First-principles data

With r²SCAN, we obtain for a V_O in a TiN(001)-electrode stack of amorphous Al2O3 (in a-Al2O3, 5.3 Å from the outermost atomic plane of the electrode at interface 2, coordinated by 3 Al, 8.6×10¹³ cm⁻²) (remark: one site in one model; not checked against measurements) an energy of O uptake by the electrode from this site onto an interior N site, the N relocating towards or into the interface (negative when downhill) of 5.67 eV.